Computed values

We ran PET-OMat-S (machine-learned potential) on Nb2WMo2 [R-3m] and found that its formation energy from the elements is -0.1 eV atom⁻¹.
When IrPtSi2 [No. 26] is calculated with PET-OMat-S (machine-learned potential), the formation energy from the elements is -0.7 eV atom⁻¹.